HgZn2SSe2 (space group Cm, No. 8), neutral Zn-on-Hg antisite, 36-atom cell, chemical potentials of the pure elements; r2SCAN+D3(BJ); E_f: -1.21 eV
Pt2PdF9 (space group P321, No. 150), neutral Pt interstitial, 36-atom cell, chemical potentials of the pure elements; HSE06 (remark: doubtful: it includes the strain energy of another functional's geometry); E_f: 0.48 eV
Hf4AuSnN2 (space group P-6m2, No. 187), neutral Hf-on-Au antisite, 32-atom cell, chemical potentials of the pure elements; r2SCAN+D3(BJ); E_f: 1.60 eV
AgSbO3 (silver antimonate) (space group C2/m, No. 12), neutral Ag-on-Sb antisite, 30-atom cell, chemical potentials of the pure elements; SevenNet-l3i5 (machine-learned potential); E_f: 6.35 eV
InGa7Te3Se5 (space group P3m1, No. 156), neutral Te-on-Se antisite (site 1 of 5), 48-atom cell, chemical potentials of the pure elements; PBEsol+D3(BJ) (remark: doubtful: it includes the strain energy of another functional's geometry); E_f: 0.33 eV
LaPdZnGe2 (space group I-4m2, No. 119), neutral La-on-Pd antisite, 25-atom cell, chemical potentials of the pure elements; r2SCAN+SOC (remark: doubtful: it includes the strain energy of another functional's geometry); E_f: 3.17 eV
InAl3As3Sb (space group Amm2, No. 38), neutral Al-on-As antisite (next to 3 Al and 1 In), 32-atom cell, chemical potentials of the pure elements; r2SCAN; E_f: 3.38 eV
Zr2Ta2AlC3 (space group P3m1), neutral Al vacancy (next to 6 Al and 6 Zr), 48-atom cell, from the pure elements; OFR2 (remark: doubtful: it includes the strain energy of another functional's geometry); E_f: 3.07 eV